Relaxed structures from a DFT study of the step MoCl5 → MoCl4* + Cl* on bare Co(0001)

They can include metastable forms, forms that only their symmetry keeps from distorting, and reference structures, such as a clean host or a free molecule. Many lattices were held, and may come from another functional. Learned potentials proposed many of the starting structures, and made any amorphous part.

A slab (5 Cl, 64 Co and 1 Mo atoms, net moment 116.6 μB), relaxed in r2SCAN+rVV10 with the first 32 atoms held:
70
Lattice="9.8533 0 0 -4.9267 8.5332 0 0 0 19" pbc="T T F"
Co 0 1.422 4.75
Co 2.463 1.422 4.75
Co 4.927 1.422 4.75
Co 7.39 1.422 4.75
Co -1.232 3.555 4.75
Co 1.232 3.555 4.75
Co 3.695 3.555 4.75
Co 6.158 3.555 4.75
Co -2.463 5.689 4.75
Co 0 5.689 4.75
Co 2.463 5.689 4.75
Co 4.927 5.689 4.75
Co -3.695 7.822 4.75
Co -1.232 7.822 4.75
Co 1.232 7.822 4.75
Co 3.695 7.822 4.75
Co 1.232 0.711 6.751
Co 3.695 0.711 6.751
Co 6.158 0.711 6.751
Co 8.622 0.711 6.751
Co 0 2.844 6.751
Co 2.463 2.844 6.751
Co 4.927 2.844 6.751
Co 7.39 2.844 6.751
Co -1.232 4.978 6.751
Co 1.232 4.978 6.751
Co 3.695 4.978 6.751
Co 6.158 4.978 6.751
Co -2.463 7.111 6.751
Co 0 7.111 6.751
Co 2.463 7.111 6.751
Co 4.927 7.111 6.751
Co -0.017 1.433 8.802
Co 2.446 1.426 8.823
Co 4.912 1.412 8.843
Co 7.367 1.436 8.822
Co -1.268 3.574 8.824
Co 1.224 3.559 8.798
Co 3.684 3.57 8.797
Co 6.133 3.566 8.788
Co -0.028 5.64 8.762
Co -2.463 5.71 8.827
Co 2.44 5.701 8.823
Co 4.907 5.706 8.807
Co -3.714 7.827 8.846
Co 3.69 7.83 8.833
Co -1.278 7.862 8.768
Co 1.261 7.871 8.757
Co 0.013 7.101 10.505
Co 8.588 0.745 10.745
Co 2.46 2.834 10.701
Co 4.906 2.846 10.718
Co -0.014 2.884 10.692
Co 7.351 2.863 10.713
Co 6.144 5.001 10.705
Co 1.177 0.742 10.785
Co 3.65 0.71 10.833
Co 1.234 4.963 10.776
Co 3.71 4.971 10.755
Co -2.444 7.121 10.776
Co 2.439 7.101 10.759
Co 4.924 7.116 10.787
Co 6.139 0.71 10.866
Co -1.237 4.986 10.879
Cl 9.663 0.019 12.622
Mo 0.121 7.06 12.708
Cl 2.267 5.767 12.834
Cl -1.927 8.305 12.994
Cl 6.204 0.565 13.251
Cl -1.067 5.025 13.255

A slab (5 Cl, 64 Co and 1 Mo atoms, net moment 104.4 μB), relaxed in rev-vdW-DF2 with the first 32 atoms held:
70
Lattice="9.8533 0 0 -4.9267 8.5332 0 0 0 19" pbc="T T F"
Co 0 1.422 4.75
Co 2.463 1.422 4.75
Co 4.927 1.422 4.75
Co 7.39 1.422 4.75
Co -1.232 3.555 4.75
Co 1.232 3.555 4.75
Co 3.695 3.555 4.75
Co 6.158 3.555 4.75
Co -2.463 5.689 4.75
Co 0 5.689 4.75
Co 2.463 5.689 4.75
Co 4.927 5.689 4.75
Co -3.695 7.822 4.75
Co -1.232 7.822 4.75
Co 1.232 7.822 4.75
Co 3.695 7.822 4.75
Co 1.232 0.711 6.751
Co 3.695 0.711 6.751
Co 6.158 0.711 6.751
Co 8.622 0.711 6.751
Co 0 2.844 6.751
Co 2.463 2.844 6.751
Co 4.927 2.844 6.751
Co 7.39 2.844 6.751
Co -1.232 4.978 6.751
Co 1.232 4.978 6.751
Co 3.695 4.978 6.751
Co 6.158 4.978 6.751
Co -2.463 7.111 6.751
Co 0 7.111 6.751
Co 2.463 7.111 6.751
Co 4.927 7.111 6.751
Co -0.003 5.633 8.745
Co -1.259 7.842 8.739
Co 1.273 7.853 8.742
Co 0.002 1.415 8.785
Co 2.466 1.414 8.798
Co 4.933 1.399 8.818
Co 7.385 1.417 8.795
Co 1.241 3.549 8.785
Co 3.704 3.55 8.781
Co -1.237 3.559 8.797
Co 6.158 3.551 8.779
Co -2.441 5.687 8.813
Co 2.462 5.684 8.791
Co 4.934 5.689 8.789
Co -3.696 7.812 8.812
Co 3.705 7.817 8.8
Co 0.021 7.095 10.505
Co 8.605 0.738 10.734
Co 2.477 2.834 10.703
Co 4.93 2.848 10.72
Co 0.002 2.863 10.701
Co 7.378 2.857 10.706
Co 3.722 4.96 10.727
Co 6.163 4.975 10.717
Co 2.473 7.082 10.743
Co 1.207 0.742 10.756
Co 3.679 0.707 10.795
Co 6.167 0.721 10.84
Co 1.263 4.953 10.773
Co -2.437 7.114 10.758
Co 4.942 7.095 10.758
Co -1.231 4.961 10.853
Mo 0.16 7.063 12.637
Cl 4.789 8.531 12.591
Cl 2.24 5.775 12.869
Cl -1.866 8.318 12.956
Cl 6.247 0.549 13.204
Cl -1.047 5.058 13.213

A slab (5 Cl, 64 Co and 1 Mo atoms, net moment 102.7 μB), relaxed in PBEsol with the first 32 atoms held:
70
Lattice="9.8533 0 0 -4.9267 8.5332 0 0 0 19" pbc="T T F"
Co 0 1.422 4.75
Co 2.463 1.422 4.75
Co 4.927 1.422 4.75
Co 7.39 1.422 4.75
Co -1.232 3.555 4.75
Co 1.232 3.555 4.75
Co 3.695 3.555 4.75
Co 6.158 3.555 4.75
Co -2.463 5.689 4.75
Co 0 5.689 4.75
Co 2.463 5.689 4.75
Co 4.927 5.689 4.75
Co -3.695 7.822 4.75
Co -1.232 7.822 4.75
Co 1.232 7.822 4.75
Co 3.695 7.822 4.75
Co 1.232 0.711 6.751
Co 3.695 0.711 6.751
Co 6.158 0.711 6.751
Co 8.622 0.711 6.751
Co 0 2.844 6.751
Co 2.463 2.844 6.751
Co 4.927 2.844 6.751
Co 7.39 2.844 6.751
Co -1.232 4.978 6.751
Co 1.232 4.978 6.751
Co 3.695 4.978 6.751
Co 6.158 4.978 6.751
Co -2.463 7.111 6.751
Co 0 7.111 6.751
Co 2.463 7.111 6.751
Co 4.927 7.111 6.751
Co 6.156 3.553 8.749
Co -0.006 5.625 8.708
Co -1.269 7.847 8.703
Co 1.278 7.859 8.705
Co -0.001 1.416 8.755
Co 2.464 1.416 8.767
Co 4.931 1.4 8.787
Co 7.383 1.42 8.766
Co -1.24 3.56 8.767
Co 1.239 3.551 8.756
Co 3.702 3.552 8.751
Co -2.442 5.689 8.782
Co 2.459 5.686 8.763
Co 4.932 5.691 8.758
Co -3.698 7.813 8.78
Co 3.702 7.819 8.77
Co 0.016 7.096 10.424
Co 2.476 2.836 10.647
Co 0.001 2.863 10.648
Co 1.206 0.744 10.7
Co 3.68 0.707 10.737
Co 8.605 0.739 10.681
Co 4.928 2.85 10.663
Co 7.375 2.858 10.653
Co 1.261 4.954 10.723
Co 3.72 4.961 10.67
Co 6.161 4.977 10.66
Co -2.436 7.116 10.708
Co 2.469 7.082 10.701
Co 4.938 7.097 10.7
Co 6.167 0.723 10.782
Co -1.232 4.961 10.792
Cl 9.741 0 12.482
Mo 0.17 7.052 12.53
Cl 2.232 5.78 12.742
Cl -1.855 8.285 12.821
Cl 6.236 0.525 13.096
Cl -1.027 5.067 13.101
